Task: estimate the r2SCAN+rVV10//rev-vdW-DF2 result for the reaction CH3I* → CH3* + I* on Si-terminated PtSi(011) (axes b < a < c) (remark: not checked against measurements).
Answer: reaction energy (each species adsorbed separately) -2.60 eV

Q: What does r2SCAN with semicore states give for a Ga atom (bonded to 4 O at 1.81 to 1.86 Å) in underdense amorphous InGaZnO₄ of density 5.53 g/cm³ (melt-quench model no. 6, without defects) (remark: such values missed their lab check; a learned potential made the glass)?
A: The quadrupole coupling C_Q of ⁷¹Ga is 8.2 MHz.